{"formula": "bare NiSi(010), in the setting Pnma, whose b is the shortest axis", "case": "surface Ni atom (bonded to 4 Si, and to C and Mo of the adsorbate; 0.1 Å above the adsorbate-free surface's top heavy atom) beside intact adsorbed Mo(CO)6, coverage 0.89 per nm²", "xc": "r²SCAN+rVV10", "remark": "the thin slab distorts; the surface is metastable, as it has a lower form; at best metastable, as a reacted form is lower; a bond of the surface opens", "d_min(Ni–Si) [angstrom]": 2.26, "longest Ni–Si bond length [angstrom]": 2.33, "bond length between surface Ni and adsorbate C [angstrom]": 2.02, "bond length between surface Ni and adsorbate Mo [angstrom]": 2.80}